First-principles data

aqueous equilibrium [Ni(C2H3O2)2(H2O)3] + C2H3O2⁻ ⇌ [Ni(C2H3O2)3(H2O)3]⁻, ligand, in any protonation state: acetate by PBE0-D3(BJ)/SMD//B3LYP-D4 with no outer waters (remark: the same calculation in ωB97M-V/SMD missed its lab check; the method's mean absolute error on like measurements is 10.0 log units) -> log K for binding at 25 °C 4.1
complexation equilibrium [Hg(C<sub>2</sub>H<sub>5</sub>NO<sub>2</sub>)(OH)(H<sub>2</sub>O)]⁺ + C<sub>2</sub>H<sub>4</sub>NO<sub>2</sub>⁻ ⇄ [Hg(C<sub>2</sub>H<sub>4</sub>NO<sub>2</sub>)<sub>2</sub>] + 2 H<sub>2</sub>O in water, ligand, in any protonation state: glycinate by ωB97M-V/SMD//B3LYP-D4 with 12 explicit outer waters (remark: this method missed its lab check; the method's mean absolute error on like measurements is 2.5 log units) -> log K for binding at 25 °C 9.5, standard free energy of reaction (ΔG°_r, 25 °C) -54.3 kJ/mol
reaction of [La(C<sub>2</sub>H<sub>4</sub>NO<sub>2</sub>)(H<sub>2</sub>O)<sub>8</sub>]²⁺ with C<sub>2</sub>H<sub>4</sub>NO<sub>2</sub>⁻ in water to give [La(C<sub>2</sub>H<sub>4</sub>NO<sub>2</sub>)<sub>2</sub>(H<sub>2</sub>O)<sub>5</sub>]⁺ and 3 H<sub>2</sub>O, ligand, in any protonation state: glycinate by PBE0-D3(BJ)/SMD//B3LYP-D4 with no outer waters (remark: the same calculation in ωB97M-V/SMD missed its lab check; the method's mean absolute error on like measurements is 10.0 log units) -> log K for binding at 25 °C 9.2
the aqueous equilibrium [Ce(H2O)8]³⁺ + C2H6O2 ⇌ [Ce(C2H6O2)(H2O)6]³⁺ + 2 H2O, ligand, in any protonation state: ethylene glycol by ωB97M-V/C-PCM//B3LYP-D4 with no outer waters (remark: the same calculation in ωB97M-V/SMD missed its lab check) -> log K for binding at 25 °C -1.1
I⁻ coordination to aqueous [FeI(H<sub>2</sub>O)<sub>5</sub>]²⁺ forming [FeI<sub>2</sub>(H<sub>2</sub>O)<sub>4</sub>]⁺ and releasing H<sub>2</sub>O by PBE0-D3(BJ)/SMD//B3LYP-D4 with no outer waters (remark: the same calculation in ωB97M-V/SMD missed its lab check; the method's mean absolute error on like measurements is 10.0 log units) -> log K for binding at 25 °C 7.2
displacement of 2 H<sub>2</sub>O from aqueous [Ru(C<sub>2</sub>O<sub>4</sub>)(H<sub>2</sub>O)<sub>4</sub>] by C<sub>2</sub>O<sub>4</sub>²⁻ to form [Ru(C<sub>2</sub>O<sub>4</sub>)<sub>2</sub>(H<sub>2</sub>O)<sub>2</sub>]²⁻, ligand, in any protonation state: oxalate by PBE0-D3(BJ)/SMD//B3LYP-D4 with no outer waters (remark: the same calculation in ωB97M-V/SMD missed its lab check; the method's mean absolute error on like measurements is 10.0 log units) -> log K for binding at 25 °C 11.0
aqueous complex formation ([Sn(NH<sub>3</sub>)(H<sub>2</sub>O)<sub>4</sub>]^2+ + NH<sub>3</sub> = [Sn(NH<sub>3</sub>)<sub>2</sub>(H<sub>2</sub>O)<sub>2</sub>]^2+ + 2 H<sub>2</sub>O) by ωB97M-V/C-PCM//B3LYP-D4 with no outer waters (remark: the same calculation in ωB97M-V/SMD missed its lab check) -> log K for binding at 25 °C 5.4
[Ce(H<sub>2</sub>O)<sub>8</sub>]^3+ + C<sub>5</sub>H<sub>7</sub>NO<sub>4</sub>^2- = [Ce(C<sub>5</sub>H<sub>7</sub>NO<sub>4</sub>)(H<sub>2</sub>O)<sub>5</sub>]^+ + 3 H<sub>2</sub>O (aqueous), ligand, in any protonation state: L-glutamate by ωB97M-V/SMD//B3LYP-D4 with no outer waters (remark: this method missed its lab check; the method's mean absolute error on like measurements is 9.3 log units) -> log K for binding at 25 °C 18.4, standard free energy of reaction (ΔG°_r, 25 °C) -104.7 kJ/mol
conversion of [Ba(H<sub>2</sub>O)<sub>9</sub>]²⁺ to the neutral complex [Ba(C<sub>3</sub>H<sub>2</sub>O<sub>4</sub>)(H<sub>2</sub>O)<sub>8</sub>] in aqueous solution by uptake of C<sub>3</sub>H<sub>2</sub>O<sub>4</sub>²⁻ and loss of H<sub>2</sub>O, ligand, in any protonation state: malonate by ωB97M-V/C-PCM//B3LYP-D4 with no outer waters (remark: the same calculation in ωB97M-V/SMD missed its lab check) -> log K for binding at 25 °C 8.9
the aqueous equilibrium [Ge(H2O)4]²⁺ + H3SiO4⁻ ⇌ [Ge(H3SiO4)(H2O)3]⁺ + H2O, ligand, in any protonation state: silicate by ωB97M-V/C-PCM//B3LYP-D4 with no outer waters (remark: the same calculation in ωB97M-V/SMD missed its lab check) -> log K for binding at 25 °C 33.6
the aqueous equilibrium [Ce(C6H4O2)2(H2O)4]⁻ + C6H4O2²⁻ ⇌ [Ce(C6H4O2)2(C6H5O2)(OH)]³⁻ + 3 H2O, ligand, in any protonation state: catecholate by ωB97M-V/C-PCM//B3LYP-D4 with no outer waters (remark: the same calculation in ωB97M-V/SMD missed its lab check) -> log K for binding at 25 °C 18.1
aqueous-phase ligand substitution step [Co(C<sub>3</sub>H<sub>4</sub>N<sub>2</sub>)<sub>2</sub>(H<sub>2</sub>O)<sub>4</sub>]²⁺ + C<sub>3</sub>H<sub>4</sub>N<sub>2</sub> ⇄ [Co(C<sub>3</sub>H<sub>4</sub>N<sub>2</sub>)<sub>3</sub>(H<sub>2</sub>O)<sub>3</sub>]²⁺ + H<sub>2</sub>O, ligand, in any protonation state: imidazole by r2SCAN-D4/SMD//B3LYP-D4 with 12 explicit outer waters (remark: the same calculation in ωB97M-V/SMD missed its lab check; the method's mean absolute error on like measurements is 2.9 log units) -> log K for binding at 25 °C 2.7